crystal & space group & system & functional & result & experimental value \\
\hline
AgBi3S5 & C2/m & - & r2SCAN+rVV10 & ρ 6.76 g/cm³; E$_{coh}$ 3.31 eV atom⁻¹ & density = 6.8 g/cm³ (pycnometer) \\
L12 Ni$_{3}$Pd & - & - & DFT-PBEsol & phonon-limited electrical resistivity at 300 K in the lowest-resistivity direction 2.13 μΩ-cm; mean spin polarisation of the phonon-limited current 75 %; magnitude of the mean phonon-limited current spin polarization 75 %; max. current spin polarization P$_{max}$ over all directions (e–ph scattering only) 75 % & - \\
MgIn$_{2}$S$_{4}$ & Imma & - & G₀W₀@r2SCAN (with r2SCAN's spin-orbit coupling added) & calculated spin-orbit-corrected G0W0 minimum direct gap 2.36 eV; calculated difference between the direct and fundamental band gaps (G0W0+SOC) 0.02 eV & - \\
ScTa$_{2}$CN$_{2}$ & R-3m & - & revTPSS & atomic volume 10.8 A^3/atom & - \\
Hg$_{3}$NiO$_{5}$ (010) surface & C2/c & non-spin-polarized & r2SCAN+U & ionization potential (IP) 5.39 eV & - \\
CaCu$_{3}$O$_{4}$ & Pm-3n & - & r2SCANh & calculated lowest direct bandgap 2.00 eV; ρ 5.77 g/cm³; decomposition energy ΔE$_{d}$ (compound minus competing phases) -8 meV/atom & - \\
Ti$_{3}$O$_{5}$ & C2/m & wavelength: 555, thickness: 200 & DFT-r2SCAN & color coordinate b* -13; chroma C* 14; solar absorptivity of a planar surface 75 %; visible light transmittance of a film 200 nm thick 49 %; energy width of the hyperbolic regime 0.13 eV; reflectance difference between polarizations at 555 nm 7 points & - \\
Li$_{2}$CrO$_{3}$ & C2/m & - & r2SCAN+U & shear modulus 94 GPa; Young's modulus 229 GPa & - \\
BaLaNb$_{2}$O$_{3}$N$_{3}$ & P1 & - & DFT-HSE06 & ΔE$_{f}$ -2.15 eV atom⁻¹ & - \\
Y$_{2}$GeO$_{5}$ & P2$_{1}$/m & temperature: 300 & Boltzmann equation in PET-MAD, on a structure that the potential relaxed and DFT didn't & average lattice thermal conductivity at 300 K from the Boltzmann transport equation with a machine-learned potential 8.53 W m-1 K-1; largest principal value of the lattice thermal conductivity tensor at 300 K (machine learning interatomic potential, phonon BTE) 10.38 W m-1 K-1; lowest principal lattice thermal conductivity (LTC) at 300 K from a phonon BTE calculation with a machine learning potential (MLP) 5.16 W m-1 K-1; max/min LTC anisotropy at 300 K (MLIP-BTE) 2.01; mean phonon thermal conductivity κ$_{ph}$ at 300 K for isotopically pure material (Boltzmann transport, machine-learned force field) 8.55 W m-1 K-1; phonon ⟨Γ/ω⟩ at 300 K (MLIP, BTE) 2.14 % & - \\
CaPo & P6$_{3}$/mmc & - & DFT-r2SCAN & ΔE$_{f}$ -1.61 eV atom⁻¹ & - \\
Sn$_{6}$SiO$_{8}$ & F-43m & - & DFT-r2SCAN & bulk elastic modulus 42 GPa & - \\
Cs$_{2}$W$_{3}$Mo$_{3}$Se$_{6}$ & P-6 & temperature: 300 & r2SCAN+rVV10 & κ$_{L}$ along c at 300 K (r2SCAN-BTE) 7.77 W m-1 K-1 & - \\
Y$_{2}$Sc$_{2}$Te$_{2}$Se$_{3}$S$_{2}$ & P-1 & temperature: 600, bands: hse06, carriers: holes, doping: 19 & AMSET without the carriers' screening of phonons (r2SCAN's bands fitted to HSE06's, with spin-orbit coupling) & μ$_{h}$ (AMSET, 600 K) 142 cm2/V·s; second-best-axis μ$_{p}$ at 600 K computed with AMSET 4 cm2/V·s; relative contribution of polar optical phonons to hole scattering in the pure crystal at 600 K 59 %; polar optical phonon scattering rate of holes in the pure crystal at 600 K 71.4 per ps; AMSET-calculated mobility at 600 K for a hole concentration of 10¹⁹ cm⁻³ 123 cm2/V·s; p-type conductivity at p = 10¹⁹ cm⁻³ and 600 K (AMSET) 198 S/cm & - \\
Li$_{2}$Ba$_{3}$Fe$_{4}$As$_{6}$ & Immm & - & DFT-r2SCAN & calculated bandgap energy 0.19 eV & - \\
Ti2NbGaH & P4/mmm & (100) surface & DFT-PBEsol & specific surface energy 2.07 J m-2 & - \\
Zn$_{3}$In$_{2}$F$_{8}$ & C2/m & - & r2SCAN+rVV10 & calculated bandgap energy 2.85 eV & - \\
BaSrF$_{4}$ & P4/mmm & - & DFT-r2SCAN & magnetic moment 0.00 μ_B/atom & - \\
(NO)$_{2}$(B$_{2}$F$_{7}$)(BF$_{4}$) & C2 & - & r2SCAN+rVV10 & ρ 2.14 g/cm³; decomposition energy ΔE$_{d}$ (compound minus competing phases) 22 meV/atom; E$_{coh}$ 4.65 eV atom⁻¹ & - \\
InWO4 & P-3m1 & element: O & HSE06, with a core hole & HSE06 site-to-site O 1s BE range (max − min) 0.43 eV & - \\
perovskite LuGaO$_{3}$ & Pnma & - & DFT-r2SCAN & lattice thermal conductivity along the most conductive direction at 300 K (BTE, r2SCAN) 6.46 W m-1 K-1 & - \\
ZnCN$_{2}$ & P4$_{2}$/mmc & - & r2SCAN+rVV10 & ρ 3.44 g/cm³; E$_{coh}$ 4.86 eV atom⁻¹ & - \\
Nb$_{5}$Ni$_{2}$B$_{5}$ (130) surface & Cmcm & non-spin-polarized & DFT-r2SCAN & workfunction 4.37 eV & - \\
Hf$_{3}$MoAl$_{2}$ (0001) surface & P-3m1 & - & DFT-r2SCAN & specific surface energy 2.27 J m-2 & - \\